DFT results

HSE06 on r2SCAN geometries run on amorphous InGaZnO4, O atom (bonded to 2 In and 1 Ga; 2.49 Å from the defect) at interstitial H (charge -1; as H on metal; nearest metals Zn at 1.7 Å, Zn at 1.7 Å, Ga at 2.2 Å, In at 2.8 Å and In at 3.0 Å) (remark: such values missed their lab check; a learned potential made the glass; usually not the lowest form at this charge) finished: ¹⁷O QCC (C_Q) = 5.07 MHz